Within LDA, tetragonal (P42/nmc) Hf0.5Zr0.5O2 with Ce on 25% of the cation sites (stress-free, one quasi-random Hf12Zr12Ce8O64 cell) (remark: not checked against measurements) is found to have a mean optical permittivity of 6.07.
P42/nmc Hf0.5Zr0.5O2 containing 1.56% uncompensated V_O per O site (+2% biaxial strain relative to the polar phase's (111) plane, lowest-energy orientation for this phase, one Hf16Zr16O63 SQS cell) was studied in r2SCAN (remark: not checked against measurements; the tetragonal cell is distorted, and is tetragonal only on average), where its mean optical permittivity equals 5.00.
polar Pca2₁ Hf0.5Zr0.5O2 with cation-site fractions of 12.5% Sc and 12.5% Nb (σ = 0, single SQS configuration, Hf12Zr12Sc4Nb4O64) was studied in PBEsol (remark: not checked against measurements), where its mean optical permittivity equals 5.55.
Within LDA, tetragonal (P42/nmc) ZrO2 with Ce on 6.25% of the cation sites (clamped to the polar phase's (111) plane at 0% biaxial strain, in its own lowest orientation, one quasi-random Zr30Ce2O64 cell) (remark: not checked against measurements) is found to have a mean optical permittivity of 5.74.
tetragonal P42/nmc ZrO2 with Mg substituting 3.12% of the cation sites and charge-compensating vacancies on 1.56% of the O sites (-1% biaxial strain relative to the polar phase's (111) plane, lowest-energy orientation for this phase, one Zr31MgO63 SQS cell) was studied in LDA (remark: not checked against measurements), where its mean optical permittivity equals 5.51.
Within r2SCAN, monoclinic (P21/c) HfO2 with Al on 12.5% of the cation sites and compensating vacancies on 3.12% of the O sites, with the dopants filling adjacent cation planes in turn, normal to the polar phase's b axis (stress-free, Hf28Al4O62 cell) (remark: not checked against measurements) is found to have a mean optical permittivity of 4.31.
Within PBEsol, monoclinic Hf0.5Zr0.5O2, space group P21/c, with Lu on 12.5% and Ta on 12.5% of cation sites (σ = 0, single SQS configuration, Hf12Zr12Lu4Ta4O64) (remark: not checked against measurements) is found to have a mean optical permittivity of 5.17.
Within HSE06, Hf0.5Zr0.5O2 in the polar orthorhombic Pca2_1 structure with W replacing 6.25% of the cations and 3.12% of the cation sites left empty for charge compensation (σ = 0, single SQS configuration, Zr15Hf14W2O64) (remark: not checked against measurements) is found to have a mean optical permittivity of 4.60.
P42/nmc Hf0.75Zr0.25O2 containing 4.69% uncompensated V_O per O site (σ = 0, single SQS configuration, Hf24Zr8O61) was studied in HSE06 (remark: not checked against measurements), where its mean optical permittivity equals 5.09.
Within r2SCAN+rVV10, tin-doped tetragonal HfO2 (P42/nmc) with 3.12% of cation sites taken by Sn and 1.56% of O sites empty without charge compensation (σ = 0, single SQS configuration, Hf31SnO63) (remark: not checked against measurements; the cell is held, and may deform if free) is found to have a mean optical permittivity of 4.83.
P21/c monoclinic ZrO2 with 6.25% La and 3.12% Ge cation-site substitution and 1.56% compensating O-site vacancies (σ = 0, single SQS configuration, Zr29La2GeO63) was studied in r2SCAN+rVV10 (remark: not checked against measurements), where its mean optical permittivity equals 4.80.
Al-doped t-Hf0.5Zr0.5O2 (P42/nmc) with 6.25% cation substitution, 1.56% charge-compensating and 3.12% uncompensated O vacancies per O site (σ = 0, single SQS configuration, Hf15Zr15Al2O61) was studied in HSE06 (remark: not checked against measurements; the cell is held, and may deform if free), where its mean optical permittivity equals 4.80.
C-doped tetragonal HfO2 (P42/nmc) with 3.12% of the cation sites substituted (σ = 0, single SQS configuration, Hf31CO64) was studied in LDA (remark: not checked against measurements; the tetragonal cell is distorted, and is tetragonal only on average), where its mean optical permittivity equals 5.08.
Sr-doped monoclinic ZrO2 (P21/c) with Sr on 6.25% of cation sites and charge-compensating vacancies on 3.12% of O sites (σ = 0, single SQS configuration, Zr30Sr2O62) was studied in r2SCAN+rVV10 (remark: not checked against measurements), where its mean optical permittivity equals 4.75.
tetragonal (P42/nmc) HfO2 co-doped with Al on 3.12% and Gd on 3.12% of the cation sites, with compensating vacancies on 1.56% of the O sites (σ = 0, single SQS configuration, Hf30AlGdO63) was studied in r2SCAN (remark: not checked against measurements; the tetragonal cell is distorted, and is tetragonal only on average), where its mean optical permittivity equals 4.60.
tetragonal P42/nmc ZrO2 with Sr substituting 6.25% of the cation sites and charge-compensating vacancies on 3.12% of the O sites (-2% biaxial strain relative to the polar phase's (001) plane, lowest-energy orientation for this phase, one Zr30Sr2O62 SQS cell) was studied in r2SCAN+rVV10 (remark: not checked against measurements), where its mean optical permittivity equals 4.99.